hybrid DFT (HSE06) run on Ge dangling bond (backed by two Si and one Ge) with added OH near the interface of SiO2 on relaxed Si0.5Ge0.5(001), 1.4 Å into the Si0.5Ge0.5 from interface 1 (remark: one site in one model; the site was built around H, so may be tight; a lower structure may be missing; its depth differs with its charge; not checked against measurements) finished: passivation energy with atoms taken from or released to O₂ and H₂ molecules, E_F at mid-gap of Si₀.₅Ge₀.₅ (negative exothermic) = -3.02 eV, passivation energy ΔE_pass with H₂O as precursor and 1/2 H₂ as by-product (negative = exothermic), E_F at midgap of Si₀.₅Ge₀.₅ = -0.40 eV
HISS run on a Si dangling bond (backed by two Si and one O) with added OH near the interface of SiO2 on Si(001), 1.3 Å into the Si from interface 1 (remark: one site in one model; the site was built around H, so may be tight; a lower structure may be missing; its depth differs with its charge; not checked against measurements) finished: passivation energy relative to molecular O₂ and H₂, E_F at Si mid-gap, negative when exothermic = -5.03 eV, energy change on passivation by H₂O, giving off 1/2 H₂, with the Fermi level at the centre of the silicon band gap (negative if energy is released) = -2.27 eV
DFT (r2SCAN) run on Si₂N₂O/Si(001), Si dangling bond (backed by three Si, a centre of the Pb family) with added OH near the interface, 0.9 Å into the Si from interface 1 (remark: one site in one model; the site was built around H, so may be tight; a lower structure may be missing; its depth differs with its charge; not checked against measurements) finished: passivation energy relative to molecular O₂ and H₂, E_F at Si mid-gap, negative when exothermic = -3.80 eV, energy change on passivation by H₂O, giving off 1/2 H₂, with the Fermi level at the centre of the silicon band gap (negative if energy is released) = -1.31 eV
DFT (r2SCAN) run on three-N-backbonded Ga dangling bond plus OH near the interface between Si₃N₄ and the polar faces of GaN, 0.6 Å into the GaN from interface 1, the Ga face, (0001), of GaN against Si3N4 (remark: one site in one model; the site was built around H, so may be tight; a lower structure may be missing; the passivant also bonds to other atoms; its depth differs with its charge; not checked against measurements) finished: passivation energy with atoms taken from or released to O₂ and H₂ molecules, E_F at mid-gap of GaN (negative exothermic) = -4.25 eV, passivation energy ΔE_pass with H₂O as precursor and 1/2 H₂ as by-product (negative = exothermic), E_F at midgap of GaN = -1.77 eV